| crystal | space group | case | functional | lattice constant a [angstrom] | unit-cell edge length b [angstrom] | lattice constant c [angstrom] | doped-site bond distance d_avg, averaged over the 4 nearest neighbours [angstrom] | ΔV_atom/V_atom [%] |
|---|---|---|---|---|---|---|---|---|
| Au2KPSe4 | #23 | Si substitutional on P, 1 in 4 | r2SCAN meta-GGA | 6.589 | 7.800 | 8.609 | 2.295 | -3.025 |